First-principles data

Task: estimate the r²SCAN+rVV10 result for ReI3 [P21/m].
Answer: formation enthalpy -0.1 eV atom⁻¹
In the lab, ReI3 (phase not stated) shows a formation enthalpy of -10 kJ/mol (single crystal, 298 K).

Q: What does r2SCAN give for the (11-20) trigonal HfTa2Co2CuInSnGe surface [No. 156] (nonmagnetic calculation)?
A: The E_surf is 2.2 J m-2.

Task: estimate the r2SCAN result for trigonal IrPt2 [No. 164].
Answer: formation enthalpy 0.1 eV atom⁻¹

Task: estimate the r2SCAN result for hexagonal MgZr2N [No. 194].
Answer: rigidity modulus 70 GPa and E 172 GPa

Q: What does r²SCANh give for NiGe(OH)6 [P21]?
A: The computed smallest valence-to-conduction band separation at the same k-point is 5.15 eV, the computed electronic band gap E_g with SOC included is 5.09 eV, the ρ_calc is 3.88 g/cc and the formation energy with respect to competing phases is -12 meV per atom.

Q: What does RPBE give for the (001) tetragonal Ta4Nb4InSe3 surface [No. 99] (slab: large)?
A: The energy of hydrogen adsorption with the revised Perdew–Burke–Ernzerhof (RPBE) functional is 0.20 eV, the energy of nitrogen adsorption with the revised Perdew–Burke–Ernzerhof (RPBE) functional is -1.32 eV and the ΔE_H* − ΔE_N* (RPBE) is 1.52 eV.

Task: estimate the r2SCAN result for the (210) cubic ScIr2Al surface [No. 225].
Answer: workfunction 4.0 eV

Q: What does r2SCAN give for orthorhombic Pd6SiAs [No. 26]?
A: The formation enthalpy is -0.5 eV atom⁻¹.